| crystal | case | method | remark | result |
|---|---|---|---|---|
| η-Ni3Ti | r2SCAN-relaxed structure | r2SCAN + Boltzmann transport with a constant mean free path | this method missed its lab check; a component's sign depends on the scattering that is assumed; the bands' parts of the mean Hall coefficient nearly cancel, so unequal scattering could change even its sign | ordinary weak-field Hall coefficient at 295 K (negative if electron-like) (field along a) -6.67 ×10⁻¹⁰ m³/C; ordinary weak-field Hall coefficient at 295 K (negative if electron-like) (field along c) 26.5 ×10⁻¹⁰ m³/C; ordinary weak-field Hall coefficient at 295 K (negative if electron-like) (averaged over directions) 4.38 ×10⁻¹⁰ m³/C |
| Si(100)-(2×1), with one F on each dimer atom | C atom (in C2H6In; bonded to 3 H and In; one of 2 alike) of reacted InMe3 (split into C2H6FIn (with F from the slab, with no bond to the surface) and CH3 (on Si)), coverage 0.85 per nm² | r2SCAN on r2SCAN+rVV10 geometries | other products may be lower | Bader charge of C (ground state) -0.34 e; Bader charge of C (with the core hole, counting its charge) -1.22 e; adsorbate's gain of Bader electrons with the core hole (which overstates the charge transfer) 0.12; range of the initial-state C 1s shifts over the like atoms (highest less lowest) 0.13 eV |